With r²SCAN, we obtain for La3Ni2RhPt6 (space group R-3m) a principal component of the electric field gradient at the platinum site of -26.5 ×10²¹ V/m² and an EFG asymmetry parameter η at the Pt site of 0.30. Calculations on SnGa₂Sr₆ (space group Immm) with r²SCAN yield a V/N of 37.9 Å^3/atom. With r²SCAN, we obtain for Sr2RhPtIn4 (space group Amm2) an EFG asymmetry parameter η at the Rh site of 0.03, a principal component of the electric field gradient at the platinum site of 19.4 ×10²¹ V/m² and an EFG asymmetry parameter η at the Pt site of 0.28. With r²SCAN, we obtain for AlMn₅Cr₄ (space group P4/mmm) a mean-field critical temperature of 1830 K and a Weiss constant θ of -3550 K. With r²SCAN, we obtain for Au₃Rh₂Zr₃ (space group P6̄2m) a principal component of the electric field gradient at the gold site of 29.1 ×10²¹ V/m², an EFG asymmetry parameter η at the Au site of 0.14, a magnitude of the Au quadrupole coupling constant of 385 MHz and a highest ν_NQR(Au) of 193 MHz. Calculations on Mn on Ta's site in Tl3Cu3Ta2S8 (space group C2) (in the growth that favours it most) with r2SCAN+rVV10 with HSE06 band edges yield a formation energy with the Fermi level at midgap of 0.71 eV. Calculations on Fr2BiF6 (space group P-3m1) with r²SCAN yield a minimum Bi–F interatomic distance of 2.14 Å and a minimum Fr–F interatomic distance of 3.16 Å. With HSE, we obtain for Si vacancy in Ca2ZrTiSi2O10 (space group P-1) (remark: further charges may be stable) a transition level ε(0/-2) measured from the VBM of 2.25 eV and a transition level ε(0/-2) measured down from the CBM of 2.76 eV. With r²SCAN, we obtain for SnIrRhSc (space group I4̄m2) a principal component of the electric field gradient at the iridium site of 7.93 ×10²¹ V/m², an EFG asymmetry parameter η at the Ir site of 0.00, a magnitude of the Ir quadrupole coupling constant of 157 MHz and a highest ν_NQR(Ir) of 78.3 MHz. Calculations on Ga₂CoLa₃ (space group C2/c) with r²SCAN yield an energy above the hull (EAH) of 53 meV atom⁻¹, a cohesive energy of the solid of 4.13 eV atom⁻¹, a total density of states (TDOS) at EF of 0.77 per eV per atom, a band value of the electronic specific heat coefficient of 10.98 mJ/(mol K²) and a density of 6.60 g/cm3. Calculations on TaPt6Zn (space group P4/mmm) with r²SCAN yield a principal component of the electric field gradient at the tantalum site of -1.28 ×10²¹ V/m², a magnitude of the Ta quadrupole coupling constant of 98.5 MHz and a highest ν_NQR(Ta) of 21.1 MHz. With r²SCAN, we obtain for TmPt2Si2 (space group I4/mmm) a principal component of the electric field gradient at the platinum site of -3.79 ×10²¹ V/m², an EFG asymmetry parameter η at the Pt site of 0.00 and a principal component of the electric field gradient at the silicon site of -0.29 ×10²¹ V/m².